Compound & Symmetry & Case & Method & Remark & Result \\
\hline
full-Heusler Co2FeAl & - & -1% biaxial strain in the (001) plane & EAM (force field) & - & energy relative to the unstrained cell 1.292 meV/atom; mean in-plane stress, positive in tension -1.683 GPa \\
CdHgSTe & Pmm2 & +1.6% biaxial strain in the (001) plane & r2SCAN+rVV10 & - & energy relative to the unstrained cell 1.700 meV/atom; mean in-plane stress, positive in tension 0.568 GPa \\
2H-aluminium nitride & - & +0.5% uniaxial strain along [0001] & LDA & - & energy relative to the unstrained cell 0.267 meV/atom; uniaxial stress, positive in tension 1.668 GPa \\
CuBC4N4 & P-43m & -4.5% uniaxial strain along [001], other dimensions held & r2SCAN & - & energy relative to the unstrained cell 7.642 meV/atom; uniaxial stress, positive in tension -3.532 GPa \\
Ta2O5 & Cmmm & +1.2% biaxial strain in the (100) plane & PBEsol & - & energy relative to the unstrained cell 5.994 meV/atom; mean in-plane stress, positive in tension 5.728 GPa \\
zinc blende gallium(III) antimonide & F-43m & +1.6% biaxial strain in the (111) plane & PET-OMat-S (machine-learned potential) & - & energy relative to the unstrained cell 4.849 meV/atom; mean in-plane stress, positive in tension 1.531 GPa \\
Bi2GeO5 & Cmc21 & +1.5% biaxial strain in the (100) plane, other dimensions held & r2SCAN & - & energy relative to the unstrained cell 2.682 meV/atom; mean in-plane stress, positive in tension 1.836 GPa \\
InGa2AlP4 & P-42m & +1% biaxial strain in the (001) plane, other dimensions held & r2SCAN & - & energy relative to the unstrained cell 2.383 meV/atom; mean in-plane stress, positive in tension 1.813 GPa \\
AgCuAl2Te4 & I-4 & +3% biaxial strain in the (100) plane, other dimensions held & r2SCAN+rVV10+SOC & - & energy relative to the unstrained cell 17.55 meV/atom; mean in-plane stress, positive in tension 3.063 GPa \\
Fr2LuAgBr6 & Fm-3m & -0.75% uniaxial strain along [110] & PBEsol & - & energy relative to the unstrained cell 0.157 meV/atom; uniaxial stress, positive in tension -0.202 GPa \\
InAl3P2Sb2 & Cm & -2% biaxial strain in the (001) plane & LDA & - & energy relative to the unstrained cell 7.299 meV/atom; mean in-plane stress, positive in tension -2.345 GPa \\
InVSe2 & P-6m2 & +1.5% shear strain between [0001] and [1-100] & MACE-MPA-0 (machine-learned potential) & - & energy relative to the unstrained cell 0.127 meV/atom; shear stress 0.116 GPa \\
TiP2O6F2 & P-3m1 & +0.75% biaxial strain in the (0001) plane & optB88-vdW & doubtful: it relaxed to a cell whose proportions differ from the given one's by over 8% & energy relative to the unstrained cell 0.999 meV/atom; mean in-plane stress, positive in tension 1.752 GPa \\
In2SbGaAlAs5 & Cm & +3% uniaxial strain along [001] & BEEF-vdW & - & energy relative to the unstrained cell 3.743 meV/atom; uniaxial stress, positive in tension 1.472 GPa \\
zinc blende magnesium selenide & F-43m & +2.25% biaxial strain in the (111) plane, other dimensions held & r2SCAN & - & energy relative to the unstrained cell 9.262 meV/atom; mean in-plane stress, positive in tension 2.442 GPa \\
GeSi3 & I-42d & -3% uniaxial strain along [100] & LDA & - & energy relative to the unstrained cell 6.624 meV/atom; uniaxial stress, positive in tension -3.331 GPa \\
3R-copper aluminum dioxide & - & +1% uniaxial strain along [0001] & MS-PBEl & - & energy relative to the unstrained cell 1.376 meV/atom; uniaxial stress, positive in tension 5.170 GPa \\
Ca2Pt5AuAl4 & Cmmm & -0.75% uniaxial strain along [001] & HSE12 & - & energy relative to the unstrained cell 0.675 meV/atom; uniaxial stress, positive in tension -1.790 GPa \\
NaCl-type gallium monotelluride & - & -3% uniaxial strain along [111] & PET-OMat-S (machine-learned potential) & - & energy relative to the unstrained cell 3.981 meV/atom; uniaxial stress, positive in tension -1.524 GPa \\
Hf2NbRh6Zn3 & Immm & -2.25% uniaxial strain along [010], other dimensions held & MACE-MPA-0 (machine-learned potential) & - & energy relative to the unstrained cell 5.359 meV/atom; uniaxial stress, positive in tension -5.275 GPa \\
monoclinic H2CdO2 & - & +3% biaxial strain in the (001) plane, other dimensions held & BEEF-vdW & - & energy relative to the unstrained cell 4.078 meV/atom; mean in-plane stress, positive in tension 2.288 GPa \\
Ga3AlN4 & I-42m & +2.4% biaxial strain in the (001) plane, other dimensions held & PBEsol & - & energy relative to the unstrained cell 15.86 meV/atom; mean in-plane stress, positive in tension 9.221 GPa \\
Ru2Al3 & I4/mmm & +2.25% shear strain between [100] and [001] & PET-MAD-S 1.6 (machine-learned potential) & - & energy relative to the unstrained cell 2.628 meV/atom; shear stress 2.744 GPa \\
NaLi2AcP2 & P-3m1 & -3% biaxial strain in the (0001) plane & r2SCAN & - & energy relative to the unstrained cell 15.15 meV/atom; mean in-plane stress, positive in tension -4.158 GPa \\